{"compound": "B1 La1 Rh2 Ru1", "space_group": "No. 123", "method": "r2SCAN meta-GGA", "permittivity at 633 nm (ε1)": 8.8, "permittivity at 633 nm (ε2)": 17}
{"compound": "Nb2 Pd8 Pt1", "space_group": "No. 12", "method": "r2SCAN meta-GGA", "permittivity at 633 nm (ε1)": 3.5, "permittivity at 633 nm (ε2)": 35}